Task: estimate the DFT-PBEsol result for SrPbHf2O6 (Amm2, #38).
Answer: unit-cell edge length a 4.134 angstrom, lattice parameter b 8.174 angstrom, c 8.157 angstrom, mass density 9.011 g/cm^3 and mean nearest-neighbor separation 2.152 angstrom

Task: estimate the MACE-MPA-0 (machine-learned potential) result for Ca2BiNbO6 (I4/m, #87).
Answer: V/N 14.6 Å³ per atom

Q: What does DFT-PBEsol give for Nb2CN (Pmmn, #59) ([001] axis strained uniaxially by -2%)?
A: The d_max from Nb to its first coordination shell is 2.235 angstrom and the average strain perpendicular to the loading direction is 0.577 %.

Task: estimate the DFT (LDA) result for ordered Mg0.5Zn0.5O (R-3m, #166) ([0001] axis strained uniaxially by -3%).
Answer: energy difference ΔE with respect to the unstrained lattice 7.733 meV atom⁻¹ and σ (uniaxial, tension positive) -8.758 GPa

Task: estimate the DFT (LDA) result for GeSi2O6 (C222, #21).
Answer: electron effective mass m* 0.54 mₑ

Q: What does PBE+D3(BJ) give for In3Al2B3N8 (Pmm2, #25) (remark: doubtful: the gap is so narrow that the bands may be crossed or inverted)?
A: The calculated electronic band gap is 0.09 eV.

Q: What does DFT-PBEsol give for TaZr2P3 (I4/mmm)?
A: The min. optical phonon freq. at Γ (imag. as negative) is 65.56 cm⁻¹.

Task: estimate the DFT-PBEsol result for SrYMg4 (P63mc, #186) (remark: doubtful).
Answer: density of states within about 0.4 eV of the Fermi energy 0.925 states/eV per atom

Q: What does PET-OMat-S (machine-learned potential) give for Ca2CuS3 (P-6)?
A: The min. optical phonon freq. at Γ (imag. as negative) is -66.40 cm⁻¹.

Task: estimate the GW (G₀W₀@PBE) result for galena (PbS) (Fm-3m) (+3.6% uniaxial strain along [111]).
Answer: calculated electronic band gap 0.56 eV
Measurements on unstrained PbS (Fm-3m) find a band gap of 0.41 eV (bulk).

Q: What does DFT (LDA) give for Ag2Hg (P63/mmc, #194) (remark: doubtful: it includes the strain energy of another functional's geometry)?
A: The relative total energy (P6/mmm phase taken as zero) is -35.36 meV atom⁻¹.

Q: What does DFT-PBEsol give for Mg5Zn2O7 (R-3m, #166) ([11-20] axis strained uniaxially by -1.5%)?
A: The V/N is 9.4 Å³ per atom.